| Compound | Case | Theory | Remark | Result |
|---|---|---|---|---|
| gas-phase reaction RuBr3 + SiH4 → RuHBr2 + SiH3Br | - | ωB97M-V//PBE0-D3(BJ) | not checked against measurements | reaction enthalpy at 298 K -46.6 kJ/mol; Gibbs energy of reaction at 298 K and 1 bar -51 kJ/mol; Gibbs energy of reaction at 500 K and 1 bar -55 kJ/mol; Gibbs energy of reaction at 700 K and 1 bar -60 kJ/mol |
| gas-phase reaction of CuCl with H2 giving the oxidative-addition product CuH2Cl | - | PW6B95-D3(BJ)//ωB97X-D3(BJ) | the same calculation in ωB97M-V missed its lab check on transition metals' reaction enthalpies; a species has a lower, rearranged form; a species is a high-lying triplet, not what would really form | reaction enthalpy at 298 K 252.5 kJ/mol |
| gas-phase reaction HfI4 + cyclo[OSiH2OSiH2OSiH2OSiH2] → Hf(OSiH2OSiH2OSiH2OSiH2I)I3 | second reactant: a molecular model of a siloxane ring of four Si; surface modeled: silica | ωB97M-V//ωB97X-D3(BJ) | not checked against measurements; the new group bends back onto the metal, which a surface may not allow; the bond is only partly broken in the product | reaction enthalpy at 298 K -9.8 kJ/mol; Gibbs energy of reaction at 100 °C and 1 bar 57.6 kJ/mol; Gibbs energy of reaction at 200 °C and 1 bar 75.9 kJ/mol; Gibbs energy of reaction at 300 °C and 1 bar 93.9 kJ/mol; Gibbs energy of reaction at 400 °C and 1 bar 111.7 kJ/mol |
| gas-phase reaction WOBr4 + NH3 → WOBr3(NH2) + HBr | - | ωB97M-V//PBE0-D3(BJ) | not checked against measurements | reaction enthalpy at 298 K 16.3 kJ/mol; Gibbs energy of reaction at 298 K and 1 bar 12 kJ/mol; Gibbs energy of reaction at 500 K and 1 bar 9 kJ/mol; Gibbs energy of reaction at 700 K and 1 bar 5 kJ/mol |
| the gas-phase reaction Se(OEt)2 + NH3 → Se(NH2)(OEt) + EtOH | - | CCSD(T)//PBE0-D3(BJ) | not checked against measurements | reaction enthalpy at 298 K -1.2 kJ/mol |
| the gas-phase abstraction Hf(N(CH3)2)4 + H → Hf(CH3NCH2)(N(CH3)2)3 + H2 | - | r²SCAN-D4//ωB97X-D3(BJ) | the same calculation in ωB97M-V missed its lab check on transition metals' reaction enthalpies | reaction enthalpy at 298 K -74.0 kJ/mol |
| gas-phase reaction TeH(vinyl) → TeH2 + C2H2 | - | r²SCAN-D4//PBE0-D3(BJ) | not checked against measurements | reaction enthalpy at 298 K 152.2 kJ/mol |
| gas-phase reaction GeH3(tBu) → GeH2 + isobutane | - | ωB97M(2)//PBE0-D3(BJ) | not checked against measurements | reaction enthalpy at 298 K 135.9 kJ/mol |
| gas-phase reaction Zn(C2H5)I → Zn(C2H5) + I | - | RPBE//PBE0-D3(BJ) | not checked against measurements | reaction enthalpy at 298 K 293.8 kJ/mol |
| the gas-phase reaction Mo(MeCp)(CO)(NO) + B(OH)(OSiH3)2 → MoH(OB(OSiH3)2)(MeCp)(CO)(NO) | second reactant: a molecular model of boron's hydroxyl; surface modeled: silica | r²SCAN-D4//ωB97X-D3(BJ) | not checked against measurements | reaction enthalpy at 298 K -125.4 kJ/mol |
| gas-phase reaction Ti(OEt)4 + SiH4 → TiH(OEt)3 + SiH3(OEt) | - | PBE0-D3(BJ) | not checked against measurements | reaction enthalpy at 298 K 68.2 kJ/mol; reaction entropy at 298 K and 1 bar 30 J/(mol K) |
| gas-phase reaction Al(CH2CHCH2)(CH3)2 → Al(CH3)2 + CH2CHCH2 | - | ωB97M-V//PBE0-D3(BJ) | not checked against measurements | reaction enthalpy at 298 K 298.0 kJ/mol |
| gas-phase reaction of CuI with HCl giving the oxidative-addition product CuHClI | - | PW6B95-D3(BJ)//ωB97X-D3(BJ) | the same calculation in ωB97M-V missed its lab check on transition metals' reaction enthalpies; a species has a lower, rearranged form; the path may end in a higher isomer of the product; a species is a high-lying triplet, not what would really form | reaction enthalpy at 298 K 142.5 kJ/mol |
| the gas-phase reaction MoO2(acac)2 → MoO2(CH3C(O)CHC(CH2)O) + Hacac | Hacac: acetylacetone (enol), acac: acetylacetonate | RPBE//PBE0-D3(BJ) | not checked against measurements | reaction enthalpy at 298 K 120.4 kJ/mol |
| gas-phase reaction CoCp(CO)2 + SiCl(OSiH3)3 → CoCl(CO)2 + Si(OSiH3)3(cyclo[CHCHCHCHCH]) | second reactant: a molecular model of a chloride; surface modeled: silica | r²SCAN-D4//ωB97X-D3(BJ) | not checked against measurements | reaction enthalpy at 298 K 158.5 kJ/mol |
| gas-phase abstraction Co(tmeda)Cl2 + H → Co(tmeda)Cl + HCl | tmeda: tetramethylethylenediamine | PBE0-D3(BJ)//ωB97X-D3(BJ) | the same calculation in ωB97M-V missed its lab check on transition metals' reaction enthalpies | reaction enthalpy at 298 K -6.4 kJ/mol |